{"formula": "Cs3Cl2", "sg": "R-3m", "xc": "r2SCAN+rVV10", "calculated band gap [eV]": 0.00}